Cd3BeSe4 in P-43m, No. 215, Ga_Cd, 1 out of 12 | HSE06 hybrid DFT | ΔE_sub: 1.4 eV
Al2ZrSc9 in P4/mmm, No. 123, In_Al, 1 out of 4 | r2SCAN meta-GGA | a-axis length: 4.480 angstrom | c: 13.66 angstrom | mean dopant–neighbour distance over the 12 closest atoms: 3.198 angstrom | ΔV/V (per-atom volumes): 1.074 %
AlGaS2Te in Cm | HSE06 hybrid DFT | a-axis length: 13.38 angstrom | length of lattice vector b: 3.773 angstrom | c: 5.440 angstrom | theoretical density: 3.813 g/cc | average nearest-neighbour interatomic distance: 2.355 angstrom | mean bond length at the Te site for 2-fold coordination: 2.527 angstrom
Ni2Co2Fe in I4mm, No. 107, Au_Co (next to 8 Co and 4 Fe), 1 out of 18 | r2SCAN+rVV10 | electronic density of states near the Fermi level (within about 0.4 eV): 0.855 states/eV per atom | spin polarization around the Fermi energy: -66.24 % | total spin moment per cell: 68.58 μB | maximum spin magnetic moment on a single atom: 2.965 μB